Computed values

formula & symmetry & case & functional & result \\
\hline
Nb$_2$W$_2$S$_5$Se$_3$ & Pm & phosphorus substitutional on selenium (site 1 of 3), sublattice concentration 1/6 & rev-vdW-DF2 & density of states within about 0.4 eV of the Fermi level 0.531 states/eV per atom \\
Mn$_2$AlGa$_5$ intermetallic & C222 & - & r²SCAN & density of states within about 0.4 eV of the Fermi level 0.405 states/eV per atom; spin polarisation near the Fermi level -8.45 %; shear modulus (Hill average) 33.71 GPa; Young's modulus (Hill average) 87.31 GPa; largest spin moment on one atom 3.580 μB; energy of mixing from MnAl3 and MnGa3 in the I4/mmm structure -2.226 meV/atom \\